Simulation summary

- V8C7 (space group P4_332), isolated O solute atom: r2SCAN meta-GGA heat of solution of O on C's site -2.42 eV, heat of solution of O on C's site at saturation 1.19 eV, change of volume by one atom of O on C's site 0.1 Å³
- Ti5Si2C3 MAX phase, isolated O solute atom: r2SCAN meta-GGA heat of solution of O on C's site -4.47 eV, heat of solution of O on C's site at saturation 0.63 eV, change of volume by one atom of O on C's site -2.6 Å³
- Hf4AlC2 (space group Cmcm), isolated O solute atom: r2SCAN meta-GGA heat of solution of O on C's site -5.57 eV, heat of solution of O on C's site at saturation 0.07 eV, change of volume by one atom of O on C's site -2.7 Å³
- Ti3MoC3 (space group Cmcm), isolated O solute atom: r2SCAN meta-GGA heat of solution of O on C's site -4.87 eV, heat of solution of O on C's site at saturation 0.41 eV, change of volume by one atom of O on C's site -0.7 Å³
- HfZr3C2 (space group P-3m1), dilute O solute: r2SCAN meta-GGA heat of solution of O on C's site -5.87 eV, heat of solution of O on C's site at saturation 0.21 eV, change of volume by one atom of O on C's site -4.0 Å³